Simulation summary

RPBE + Boltzmann transport gives ScPtGa [Pnma] (remark: the same calculation in r2SCAN missed its lab check) a ρ_a(295 K), phonon-limited of 23.1 μΩ-cm, an electron-phonon resistivity at 295 K along [010] of 29.7 μΩ-cm, a ρ_ph along the c axis at 295 K of 45.9 μΩ-cm and a directionally averaged electron-phonon resistivity at 295 K of 30.4 μΩ-cm.